DFT results

1. amorphous InGaZnO4 (cooled at 270 K/ps), In atom (bonded to 5 O; to 6 O without the defect; 2.42 Å from the defect) at an O vacancy (charge 0; the missing O was bonded to 2 In and 1 Zn; nearest metals Zn at 1.7 Å, In at 1.9 Å, In at 2.4 Å, Zn at 2.9 Å and Zn at 3.1 Å): HSE06 on r2SCAN geometries (remark: such values missed their lab check, which had only other elements; a learned potential made the glass; the sign means little, as η is near 1) ¹¹⁵In NMR quadrupolar coupling parameter C_Q -124 MHz